Computed values

crystal; symmetry; theory; result
KPuCl6; #12; r²SCAN+rVV10; "K-site Vzz -0.74 ×10²¹ V/m²; ηQ(K) 0.30; K NQCC (absolute value) 1.09 MHz; frequency of the uppermost K NQR line 0.551 MHz"
Sr2PtGe3; #69; DFT (r2SCAN); "Pt-site Vzz 29.8 ×10²¹ V/m²; ηQ(Pt) 0.03"
PtCu5; #8; DFT (r2SCAN); "Pt-site Vzz -15.3 ×10²¹ V/m²; ηQ(Pt) 0.28"
GdOsRhSi2; #119; DFT (r2SCAN); "Os-site Vzz 4.96 ×10²¹ V/m²; ηQ(Os) 0.00"
AuScSe2; R-3m; r²SCAN+rVV10; "Au-site Vzz -40.6 ×10²¹ V/m²; ηQ(Au) 0.00; Au NQCC (absolute value) 537 MHz; frequency of the uppermost Au NQR line 269 MHz"
NiPdIrO6; P-31c; r²SCAN+U; "Ir-site Vzz 5.93 ×10²¹ V/m²; ηQ(Ir) 0.00"
BaAuIn2Ga; #107; DFT (r2SCAN); "Au-site Vzz -8.95 ×10²¹ V/m²; ηQ(Au) 0.00"
Zr3NiIrAuZn3; #174; DFT (r2SCAN); "Ir-site Vzz 39.6 ×10²¹ V/m²; ηQ(Ir) 0.00; Ir NQCC (absolute value) 781 MHz; frequency of the uppermost Ir NQR line 391 MHz"
Sc3PtGa2AlGe2; #38; DFT (r2SCAN); "Pt-site Vzz 3.43 ×10²¹ V/m²; ηQ(Pt) 0.67"
Sr6RhIr; #12; r²SCAN+rVV10; "Ir-site Vzz 2.71 ×10²¹ V/m²; ηQ(Ir) 0.45; Ir NQCC (absolute value) 53.4 MHz; frequency of the uppermost Ir NQR line 27.6 MHz"
RbKHg2Cl6; C2/c; r²SCAN+rVV10; "Hg-site Vzz -46.6 ×10²¹ V/m²; ηQ(Hg) 0.14; Hg NQCC (absolute value) 436 MHz; frequency of the uppermost Hg NQR line 219 MHz"
Mn2PdPt5; Pbam; DFT (r2SCAN); Pd-site Vzz -1.12 ×10²¹ V/m²
PtAuSb; #12; DFT (r2SCAN); "Pt-site Vzz -6.25 ×10²¹ V/m²; ηQ(Pt) 0.95; Au-site Vzz -10.5 ×10²¹ V/m²; ηQ(Au) 0.74; Au NQCC (absolute value) 140 MHz; frequency of the uppermost Au NQR line 75.8 MHz"
SrAuZn11; #12; DFT (r2SCAN); "Au-site Vzz -2.44 ×10²¹ V/m²; ηQ(Au) 0.18"
Pt2NiAl; #123; DFT (r2SCAN); "Pt-site Vzz -15.8 ×10²¹ V/m²; ηQ(Pt) 0.61"
Ca2Au6Si; #225; DFT (r2SCAN); "Au-site Vzz -13.7 ×10²¹ V/m²; ηQ(Au) 0.00; Au NQCC (absolute value) 182 MHz; frequency of the uppermost Au NQR line 90.9 MHz"
SrMgZrPt2; #119; DFT (r2SCAN); "Pt-site Vzz -26.7 ×10²¹ V/m²; ηQ(Pt) 0.56"
Ca4AuIn; #11; DFT (r2SCAN); "Au-site Vzz 10.4 ×10²¹ V/m²; ηQ(Au) 0.04; Au NQCC (absolute value) 137 MHz; frequency of the uppermost Au NQR line 68.6 MHz"
Y3Mg3PdCuAu; #174; DFT (r2SCAN); "Au-site Vzz 21.0 ×10²¹ V/m²; ηQ(Au) 0.00; Au NQCC (absolute value) 278 MHz; frequency of the uppermost Au NQR line 139 MHz"
Ta2IrGa3; P63/mmc; DFT (r2SCAN); "Ta-site Vzz -1.79 ×10²¹ V/m²; Ta NQCC (absolute value) 137 MHz; frequency of the uppermost Ta NQR line 29.5 MHz; Ir-site Vzz 2.51 ×10²¹ V/m²; ηQ(Ir) 0.00"
Sr2Pd3PtIn4; #115; DFT (r2SCAN); "Pt-site Vzz 16.7 ×10²¹ V/m²; ηQ(Pt) 0.00"
RbMnOsO6; #149; DFT (r2SCAN); "Os-site Vzz -30.5 ×10²¹ V/m²; ηQ(Os) 0.19; Os NQCC (absolute value) 635 MHz; frequency of the uppermost Os NQR line 319 MHz"
Pd4Au2Bi3; #12; DFT (r2SCAN); "Au-site Vzz 12.3 ×10²¹ V/m²; ηQ(Au) 0.68; Au NQCC (absolute value) 163 MHz; frequency of the uppermost Au NQR line 87.6 MHz"
TiAuIn; #194; DFT (r2SCAN); "Au-site Vzz -11.1 ×10²¹ V/m²; ηQ(Au) 0.00"